Q: What does r²SCAN give for Ga7AgSi8O28 in P1, no. 1?
A: The atomic volume is 11.1 Å³ per atom.

Q: What does r2SCAN+rVV10 give for Sc5AsSe5 in C2/m, no. 12?
A: The elongation of the crystal's equilibrium form is 1.03, the Wulff shape flatness is 1.11, the proportion of the equilibrium particle surface occupied by the dominant facet type is 36 %, the area-averaged γ of the equilibrium crystal shape (ECS) is 0.709 J m⁻², the formation energy ΔEf for a 5 nm crystallite is -1.774 eV per atom and the particle sphericity from the Wulff construction is 0.82.